Simulation summary

| compound | symmetry | system | functional | remark | result | experimental value |
|---|---|---|---|---|---|---|
| BaAuBi | #194 | - | DFT-r2SCAN | - | ΔE<sub>f</sub> -0.93 eV per atom | - |
| Ti<sub>2</sub>Pb<sub>2</sub>C | #194 | - | DFT-r2SCAN | - | mean atomic volume 18.9 Å3/atom | - |
| BaCoMnS<sub>4</sub> | #82 | - | DFT-r2SCAN | - | magnetic moment 0.00 μ_B/atom | - |
| RbKO | #129 | - | DFT-r2SCAN | - | r2SCAN electronic dielectric constant 3.15 | - |
| ThNF | #166 | - | DFT-r2SCAN | - | crystal density 9.34 g/cc; energy above the convex hull of competing phases -121 meV per atom; cohesion energy 7.00 eV per atom | - |
| CrO | #131 | - | DFT-HSE06 | - | mean atomic volume 11.7 Å3/atom | - |
| EuOI | #129 | - | r2SCAN+rVV10 | the magnetic order is undecided | magnetic moment 2.00 μ_B/atom | - |
| SrCrF<sub>4</sub> | #140 | - | DFT-r2SCAN | - | crystal density 4.07 g/cc; energy above the convex hull of competing phases 14 meV per atom; cohesion energy 4.97 eV per atom | SrCrF4 (I-4c2): density = 4.07 g/cm³ (X-ray density, X-ray diffraction) |
| ThCu<sub>2</sub>Ge<sub>2</sub> | #139 | - | DFT-r2SCAN | - | bulk elastic modulus 125 GPa | - |
| KLiSe | #129 | - | DFT-HSE06 | - | computed energy gap 3.62 eV | - |
| perovskite KCoF3 | Pm-3m | transition: Néel | r2SCAN+U fit to orders | - | Weiss temperature θ from a fit to spin-configuration energies -207 K; magnon bandwidth W from a fit to the energies of magnetic configurations 33 meV; magnon velocity v<sub>m</sub> by energy-mapping analysis 11.8 km s⁻¹ | Curie-Weiss temperature = -125 K |
| GdScPt<sub>2</sub> | #62 | - | DFT-r2SCAN | - | mean atomic volume 20.7 Å3/atom | - |